First-principles data

PET-OMat-S (machine-learned potential) gives tetragonal Y2BiPS2 (P-4m2) an energy of mixing from YBiS and YPS in the P4/nmm structure of -24.08 meV/atom.